First-principles data

According to DFT (r2SCAN), V3WCr (space group C2/m) has a ⟨ε_2^inter⟩ (800–2500 nm) of 32.
According to DFT (r2SCAN), MgPdPtAu (space group Pmmm) has a ⟨ε_2^inter⟩ (800–2500 nm) of 22.
At the DFT (r2SCAN) level, Sc3GeC (space group Pm-3m) shows a ⟨ε_2^inter⟩ (800–2500 nm) of 9.7.
According to DFT (r2SCAN), Ti6C4P (space group Cmcm) has a ⟨ε_2^inter⟩ (800–2500 nm) of 32.